Calculated properties

Ca<sub>2</sub>LaO<sub>6</sub>Ta [R-3, #148] by SOGGA → lowest optical phonon at the zone centre (negative if imaginary) 117.5 cm⁻¹
Hf4Ru5In [P4/mmm] by DFT-HSE06 → lowest optical phonon at the zone centre (negative if imaginary) 53.72 cm⁻¹
Cu<sub>2</sub>PdZn<sub>2</sub> [R-3m, #166] by PET-OMat-S (machine-learned potential) → lowest optical phonon at the zone centre (negative if imaginary) 114.3 cm⁻¹
CdCs<sub>2</sub>F<sub>6</sub>Zn [Fm-3m, #225] by DFT-PBEsol → lowest optical phonon at the zone centre (negative if imaginary) 80.81 cm⁻¹
Nb<sub>3</sub>Zn<sub>2</sub> [I4/mmm, #139] by PET-MAD-S 1.6 (machine-learned potential) → lowest optical phonon at the zone centre (negative if imaginary) 67.27 cm⁻¹
AlAuB<sub>2</sub>V<sub>4</sub> [P-6m2, #187] by DFT-PBEsol → lowest optical phonon at the zone centre (negative if imaginary) 87.72 cm⁻¹
C<sub>12</sub>H<sub>11</sub>Cl<sub>3</sub>CoN<sub>6</sub> [P-1, #2], under 0.5 GPa by r2SCAN+D3(BJ) → lowest optical phonon at the zone centre (negative if imaginary) 20.82 cm⁻¹
AgCu<sub>4</sub>Pt<sub>2</sub> [R3m, #160] by SevenNet-0 (machine-learned potential) → lowest optical phonon at the zone centre (negative if imaginary) 31.43 cm⁻¹
CrMo<sub>5</sub> [C2/m, #12] by MACE-MPA-0 (machine-learned potential) → lowest optical phonon at the zone centre (negative if imaginary) 141.6 cm⁻¹
RuPd3Ir2Si3 [Amm2] by PET-OMat-S (machine-learned potential) → lowest optical phonon at the zone centre (negative if imaginary) 57.80 cm⁻¹
Pt<sub>2</sub>Sc<sub>3</sub>Zr [P4/mmm, #123] by MACE-MPA-0 (machine-learned potential) → lowest optical phonon at the zone centre (negative if imaginary) 67.31 cm⁻¹
ClF<sub>6</sub>Rb [R-3m, #166] by SevenNet-0 (machine-learned potential) (remark: doubtful: it relaxed to a cell whose proportions differ from the given one's by over 8%) → lowest optical phonon at the zone centre (negative if imaginary) -42.49 cm⁻¹
Cu<sub>2</sub>RuSc<sub>4</sub>Zn [R-3m, #166] by MACE-MPA-0 (machine-learned potential) → lowest optical phonon at the zone centre (negative if imaginary) 88.37 cm⁻¹
Al<sub>2</sub>NbNi<sub>4</sub>Sc [P-6m2, #187] by DFT-HSE06 → lowest optical phonon at the zone centre (negative if imaginary) 110.1 cm⁻¹
IrPtAg2Al4 [P4mm] by DFT-PBEsol → lowest optical phonon at the zone centre (negative if imaginary) 42.93 cm⁻¹
MgPb<sub>4</sub>Se<sub>4</sub>Te [R3m, #160] by GFN1-xTB (tight binding) → lowest optical phonon at the zone centre (negative if imaginary) 37.32 cm⁻¹
Al<sub>4</sub>AsBiPSb [Pm, #6] by PET-MAD-S 1.6 (machine-learned potential) → lowest optical phonon at the zone centre (negative if imaginary) 35.66 cm⁻¹
Co<sub>4</sub>HfIn<sub>4</sub>Pt<sub>4</sub>Zr<sub>3</sub> [P-43m, #215] by DFT-PBEsol → lowest optical phonon at the zone centre (negative if imaginary) 56.66 cm⁻¹
AuO<sub>2</sub>Y [P6<sub>3</sub>/mmc, #194], +3% [11-20] uniaxial strain, lateral dimensions fixed by DFT-PBEsol → lowest optical phonon at the zone centre (negative if imaginary) 28.16 cm⁻¹, mean electronic relative permittivity 5.556, long-wavelength refractive index (mean over directions) 2.357
BrF<sub>6</sub>Na [R-3m, #166] by PET-MAD-S 1.6 (machine-learned potential) → lowest optical phonon at the zone centre (negative if imaginary) -47.01 cm⁻¹
FeGe<sub>4</sub>La<sub>2</sub>Rh [Amm2, #38] by MACE-MPA-0 (machine-learned potential) → lowest optical phonon at the zone centre (negative if imaginary) 40.41 cm⁻¹
C<sub>14</sub>H<sub>12</sub>F<sub>4</sub>Br<sub>2</sub>N<sub>2</sub> [P2<sub>1</sub>/c, #14] by rVV10 → lowest optical phonon at the zone centre (negative if imaginary) 28.29 cm⁻¹
Hf<sub>2</sub>VW<sub>3</sub> [P4/mmm, #123] by DFT-PBEsol → lowest optical phonon at the zone centre (negative if imaginary) 49.58 cm⁻¹
Ag<sub>2</sub>Cu<sub>3</sub>Ni<sub>4</sub> [Imm2, #44] by PET-OMat-S (machine-learned potential) → lowest optical phonon at the zone centre (negative if imaginary) 102.5 cm⁻¹